Computed values

We ran LAK on r2SCAN geometries on a Zn atom (bonded to 4 O at 1.96 to 2.10 Å) in amorphous InGaZnO4 with a low mass density of 4.75 g cm⁻³ (quenched structure 2, no defects) (remark: such values missed their lab check; a learned potential made the glass) and found that its ⁶⁷Zn NQCC (C_Q) is -18.3 MHz.